DFT results

MS-B86bl gives TaNbN2 [P-3m1] (+1.5% biaxial strain in the (11-20) plane, other dimensions held) a DOS within ~0.2 eV of EF of 0.249 states/eV per atom, an E(ε) − E(0) of 10.96 meV/atom and a mean in-plane stress σ∥ (positive = tensile) of 11.19 GPa.